DFT results

Mo, (110) film, about 9 Å thick by rSCAN → WF 4.73 eV
tetragonal HfNi2Si2 (100) (I4/mmm), thickness t = 7.5 Å by GGA-PBE → WF 4.67 eV
orthorhombic ZrTa2Si6 (001) (C222), thickness t = 6.7 Å by r²SCAN → WF 4.08 eV
monoclinic Ru2CuAl6 (100) (C2/m), thickness t = 8.4 Å by r²SCAN → WF 3.87 eV
orthorhombic titanium monosilicide (100) (Cmmm), thickness t = 14.5 Å by GGA-PBE → WF 3.83 eV
dhcp Al (P63/mmc), (0001) surface, 16.5 Å film by r²SCAN → WF 4.15 eV [measured: Al (Fm-3m): work function = 4.24 eV (298 K, contact potential difference)]
PtPd, (101) film, about 14 Å thick ({111} on the underlying cubic axes), with Au for the outermost Pt by GGA-PBE → WF 5.29 eV
NiAs-type chromium antimonide (11-20), thickness t = 8.0 Å by GGA-PBE → WF 4.59 eV
rocksalt cadmium(II) oxide (001), thickness t = 11.7 Å by GGA-PBEsol → WF 5.01 eV
trigonal Zr2TiN3 (10-10) (P-3m1), thickness t = 5.5 Å by GGA-PBE → WF 3.60 eV
B2 TiRu (Pm-3m), (110) surface, 13.1 Å film by r²SCAN → WF 4.53 eV
WAlAs (I4mm), (110) surface, 4.6 Å film by GGA-PBE → WF 4.12 eV
Nb2CN (R-3m), (11-20) surface, 6.3 Å film by GGA-PBEsol → WF 3.87 eV
tetragonal Ru2PtNi (110) (P4mm), thickness t = 9.5 Å by WC → WF 5.16 eV
monoclinic PtPdGeSi (010) (P21/m), thickness t = 5.4 Å by r²SCAN → WF 4.71 eV
KCO2 (Pbam), (010) surface, 5.5 Å film by GGA-PBEsol → WF 3.75 eV
AlB2P2As (Imm2), (010) surface, 3.4 Å film by GGA-PBEsol → WF 4.10 eV
orthorhombic TiMoGe2Si2 (110) (F222), thickness t = 8.4 Å by r²SCAN → WF 4.30 eV
monoclinic MnFe2Co2 (001) (C2/m), thickness t = 13.6 Å by GGA-PBE → WF 4.26 eV
orthorhombic W3MoSi8 (010) (Immm), thickness t = 7.8 Å by GGA-PBEsol → WF 4.51 eV
VSi2, (0001) film, about 10 Å thick, with Mo for the outermost V by GGA-PBEsol (remark: doubtful) → WF 4.33 eV
TiSnS2Se2 (P2/m), sheet, 1 layer by optB88-vdW → WF 6.14 eV
FePdSi4 (R-3m), (11-20) surface, 7.5 Å film by GGA-PBEsol → WF 4.82 eV
orthorhombic ThFe2CSi (100) (Cmcm), thickness t = 7.7 Å by r2SCAN+rVV10 (remark: doubtful) → WF 4.16 eV